First-principles data

We ran r²SCAN molecular dynamics on the recoil ejection of SiO from the surface of H-capped Si0.5Ge0.5(100)-(2×1) surface (one H per dimer atom) to which 19.6 O per nm² have been added (kick along the outward normal to the group SiO as a whole with ligands that it shared with its neighbours, which has 2 Si-O, 1 Si-Ge and 1 O-Si bonds to the surface and whose Si lies 4.75 Å below the highest atom, 1.22 nm² cell at 0 K) (remark: not checked against measurements) and found that its outward kinetic energy left to the SiO once it has escaped (estimated after a recoil of 17.27 eV) is 0.48 eV.